DFT results

Task: estimate the r2SCAN+rVV10 result for monoclinic HgGa<sub>4</sub>Sb<sub>4</sub>Te (space group Cm).
Answer: energy of formation -0.19 eV/atom

Q: What does PBEsol with the coupling to phonons give for RhSi2 (space group Fm-3m)?
A: The Sommerfeld coefficient γ is 3.95 mJ/(mol K²).

Task: estimate the HSE06 result for K2AuP (space group Cmcm).
Answer: energy of formation -0.52 eV/atom

Q: What does r2SCAN+rVV10 give for monoclinic CsBeSbSe<sub>3</sub> (space group P2<sub>1</sub>/c)?
A: The shear modulus is 9 GPa and the Young's modulus is 23 GPa.

Task: estimate the r2SCAN result for tetragonal Sr<sub>2</sub>Zn<sub>3</sub>As<sub>2</sub>O<sub>2</sub> (space group I4/mmm).
Answer: net moment 0.00 μB/atom

Task: estimate the r2SCAN result for rhombohedral Sr<sub>3</sub>Sc(BO<sub>3</sub>)<sub>3</sub> (space group R-3).
Answer: density 4.13 g/cm³, energy above competing phases -22 meV/atom and cohesive energy 6.53 eV/atom

Q: What does self-consistent phonons (a learned potential corrected by r2SCAN, on DFT's structure as the potential relaxed it when warm) give for tetragonal Sr<sub>3</sub>Sc<sub>2</sub>O<sub>6</sub> (space group I4/mmm)?
A: The vibrational free energy at 300 K by SCPH in a potential corrected to r2SCAN is 16.0 meV per atom, the volume at 300 K by SCPH in a potential corrected to r2SCAN is 15.21 Å³ per atom and the anharmonicity σ at 300 K by SCPH in a potential corrected to r2SCAN is 0.233.

Q: What does r2SCAN+rVV10 give for rhombohedral antimony telluride (space group R-3m)?
A: The calculated Kane energy of the transition across the least direct gap is 0.62 eV.